compound, symmetry, case, method, remark, specific surface energy [J/m^2]
(201) Ru2RhGe3 surface, "P212121, orthorhombic", -, r²SCAN, -, 1.46
CsAuTe, R-3, (11-20) surface, r2SCAN+rVV10, -, 0.21
Na3AuO3, P42/mnm, (111) surface, r²SCAN, may be polar, 0.85
Ta3Se2, I4/mmm, (001) surface, r2SCAN+D4, -, 0.18
(170) Ba4Zn5As4O3 surface, "C2221, orthorhombic", -, r2SCAN+rVV10, -, 0.82
(3-1-22) Sr3Ti14N21 surface, "P3, trigonal", -, r²SCAN, -, 0.97
(114) Fe3Al2Si4 surface, "Cmcm, orthorhombic", spin-unpolarized, r²SCAN, -, 2.01
(210) Ba2PtH4 surface, "Pnma, orthorhombic", -, r2SCAN+rVV10, -, 0.63